DFT results

product complex of the gas-phase silylation MoCp2Cl2 + SiH4 → Mo(SiH3)CpCl2 + CpH, multiplicity: singlet / ωB97X-D3(BJ) / entropy with respect to the infinitely separated reactants (298 K, 1 bar) -178.1 J/(mol K) / additional inter-reactant C–Si bond distance 2.41 angstrom / Mayer bond order (MBO) of the additional C–Si bond linking the reactants 0.32 / additional inter-reactant Cl–Si bond distance 2.45 angstrom / Mayer bond order (MBO) of the additional Cl–Si bond linking the reactants 0.41 / Σq_Hirshfeld (atoms of reactant 1) 0.09 e
splitting of CHCCHCHO* into co-products CCHCHO* and CH* on the (111) face of platinum / r2SCAN+rVV10//rev-vdW-DF2 (remark: the same calculation in rev-vdW-DF2 missed its lab check; the saddle has no imaginary mode on a rigid slab) / forward activation barrier from the adsorbed reactant 1.10 eV
amorphous In-Zn-O with In:Zn = 2:1, Zn atom (bonded to 4 O; 3.10 Å from the defect) at two interstitial H from a split H2 (charge 0; as one H on metal and a hydroxyl; the metals nearest to either H are Zn at 1.6 Å, Zn at 1.7 Å, In at 2.6 Å, Zn at 2.6 Å and In at 2.6 Å) / r2SCAN meta-GGA (remark: such values missed their lab check; a learned potential made the glass; the sign means little, as η is near 1) / ⁶⁷Zn NQCC (C_Q) -10.4 MHz / η (EFG) 0.92
a shorted capacitor of polar (Pca21) Hf0.5Zr0.5O2 (001) between Ni(001) electrodes, 10 cation planes thick, ordered alloy, fcc Ni strained to fit the film, abrupt single-domain model, polarization counted from cubic fluorite, at the interface that the polarization points away from / r2SCAN+rVV10 (remark: not checked against measurements) / area-normalised count of contacts from film zirconium to electrode nickel 13.3 per nm² / shortest distance from a film zirconium atom to an electrode nickel atom 2.87 angstrom / average Zr(film)–Ni(electrode) bond length 3.28 angstrom
amorphous phase of As<sub>2</sub>Se<sub>3</sub>, one CO molecule, at the bottleneck in one periodic cell, closest contact 2.84 Å between C of the gas and As of the glass, opening centred 2.27 Å from the nearest atom of the undisturbed structure / PBE0-D3(BJ) on r2SCAN+rVV10 geometries (remark: not checked against measurements; a learned potential made the glass; one of the path's saddles is unconfirmed, so the barrier may be too low; a lower path may be missing) / overall permeation barrier along the optimal minimum-energy path (MEP) through the glass, referenced to the isolated gas species 0.63 eV / percolation barrier for diffusion through the glass, measured from the deepest site 0.91 eV
wet chemical oxidation of the Si-Ge bond in SiGe (cluster model Si(OH)<sub>2</sub>F-GeH<sub>3</sub>) by HO<sub>2</sub>⁻ in water, 1 M etchant, +3 explicit H2O, multi-step oxidation / PBE0-D3(BJ)/SMD//B3LYP-D4 (remark: this method missed its lab check) / ΔG of the reactant complex vs. separated reactants (25 °C) -25.4 kJ/mol / ΔG(INT) vs. separated reactants (adduct, 25 °C) -22.0 kJ/mol / Gibbs free energy of TS2 (Ge–O bond formation, Si–Ge and O–O bond cleavage) relative to the separated reactants at 25 °C -2.6 kJ/mol / free energy of the product complex with respect to the isolated reactants at 25 °C -467.3 kJ/mol
outward diffusion of N at the Cu(110) surface, 1.8 N atoms/nm², from its most stable site up to 2.15 Å deep to that on the surface / RPBE on rescaled rev-vdW-DF2 geometries (remark: the same calculation in rev-vdW-DF2 missed its lab check; a host atom moved far off its site) / overall activation barrier E<sub>a</sub> (not ZPE-corrected) 0.05 eV
orthorhombic IrSi (iridium silicide) (Pnma, No. 62), vacancy-mediated migration of bismuth, substitutional on the Si site, paired with a Si vacancy, b < a < c setting / r2SCAN meta-GGA (remark: not checked against measurements; an upper bound; activation energies built on it missed their lab check) / migration energy along [010] 1.58 eV / upper bound on the barrier to 3D long-range migration, E<sub>m</sub> 3.46 eV / energy of the highest solute–vacancy exchange transition state above the lowest-energy solute–vacancy pair 1.15 eV
HfN(100) slab, initially bare, with F surface coverage of 9.8 atoms per square nanometre, reaction F(g) → F(surface), surface unit cell of 0.81 nm² / RPBE//r2SCAN+rVV10 (remark: not checked against measurements; a rebuilt layer, which a real surface needn't reach; r2SCAN+rVV10's magnetism here may be an artefact) / ΔE<sub>r</sub> averaged over coverage from 0 to this value -5.67 eV
hexagonal SiC (P6<sub>3</sub>mc, No. 186), mode I cleavage on (10-14), Si/C-terminated surface pair of 4H, formed by parting adjacent atomic layers originally 0.16 Å apart / r2SCAN meta-GGA / cohesive stress at a rigid separation of 1.05 Å 54.7 GPa / cohesive stress at a rigid separation of 1.4 Å 30.2 GPa / cohesive stress at a rigid separation of 1.9 Å 13.1 GPa / cohesive stress at a rigid separation of 2.6 Å 3.13 GPa / cohesive stress at a rigid separation of 3.6 Å 0.45 GPa
Ge on Si's site near the interface of SiO2 on Si0.75Ge0.25(001) strained to Si, 3.3 Å from interface 2 in a-SiO<sub>2</sub>, coordinated by 4 O / HSE06 hybrid DFT (remark: one site in one model; shallow levels aren't counted) / thermodynamically stable charge state for all Fermi levels in the Si<sub>0.75</sub>Ge<sub>0.25</sub> gap 0.00 e
the reaction Rh(CH2CHCH2)(CO)2* → Rh(CH2CHCH2)(CO)* + CO* on Si-terminated MnP-type RhSi(011) (axes b < a < c) precovered with 3.8 N(CH3)2 per nm², 1.58 nm² cell / harmonic transition-state theory on r2SCAN+rVV10//rev-vdW-DF2 (remark: the same calculation in rev-vdW-DF2 missed its lab check on clean surfaces' barriers; may be too fast, as any rise to the separated fragments isn't counted) / log₁₀ of the forward rate constant k<sub>f</sub> (s⁻¹) at 200 °C 2.7 / log₁₀ of the forward rate constant k<sub>f</sub> (s⁻¹) at 300 °C 4.5 / log₁₀ of the forward rate constant k<sub>f</sub> (s⁻¹) at 400 °C 5.8 / common logarithm of the reaction probability per surface collision from the gas phase at 300 °C, layer blocking not included 0.0
near-interface Hf_Si in the HfO<sub>2</sub>/Si(001) system, 1.3 Å into the Si from interface 2, the lower (001) face of Si against HfO2, at a site bonded to 4 Si / TASK (remark: one site in one model; includes a wider rearrangement of the stack; not converged with the cell's size; its depth differs with its charge) / effective correlation energy U_eff at charge state +1 -1.15 eV
V_O near the HfO<sub>2</sub>/Ge(001) interface, within the amorphous HfO<sub>2</sub> layer, 5.7 Å from its boundary with the upper (001) face of Ge (interface 1), bonded neighbors of the site: 3 Hf / HSE06 hybrid DFT (remark: one site in one model; shallow levels aren't counted; a lower structure may be missing) / charge state stable for all Fermi levels in the Ge band gap 2 e
HF<sub>2</sub>⁻-induced splitting of the Si–Si linkage in SiH(SiH<sub>3</sub>)(OH)-SiH<sub>3</sub> (a molecular model of silicon) in water with NH<sub>4</sub>⁺ present, associative route in 1 M pre-associated etchant with 3 extra explicit solvent waters / ωB97M-V/SMD//B3LYP-D4 (remark: this method missed its lab check) / ΔG of the reactant complex vs. separated reactants (25 °C) 23.1 kJ/mol / ΔG‡(TS1) relative to separated reactants (Si–F formation + 2 H transfers, 25 °C) 57.6 kJ/mol / ΔG(INT) vs. separated reactants (adduct, 25 °C) 36.1 kJ/mol / relative Gibbs energy of TS2 at 25 °C (Si-Si bond cleavage and 3 H transfers, separated reactants = 0) 76.1 kJ/mol / free energy of the product complex with respect to the isolated reactants at 25 °C -104.3 kJ/mol
otherwise unpassivated Al<sub>0.25</sub>Ga<sub>0.75</sub>N(10-10) surface, reaction Mg(C5H5)2(g) + NH2* → NH(MgC5H5)* + C5H6(g) (exchange with a surface group; the two bonds swap partners) at a surface Ga atom, with an H-terminated N neighbour, 1.29 nm² supercell / ωB97M-V//r2SCAN+rVV10 (remark: not checked against measurements; a higher saddle may lie on the way; crowded by its periodic images; one random arrangement of the alloy; the saddle covers only a later part of the step; the saddle covers only part of the step) / reverse activation energy from the adsorbed products 0.78 eV